First-principles data

We ran rev-vdW-DF2 on RuH(PF3)2 adsorbed on the Al/Ru termination of RuAl(110) (remark: some starts fell apart, so it may be short-lived) and found that its net Bader charge on the adsorbate is -0.97 e, its work function change on adsorption (one adsorbate per 1.01 nm²) is 0.44 eV and its highest harmonic wavenumber of the adsorbate is 1453 cm-1.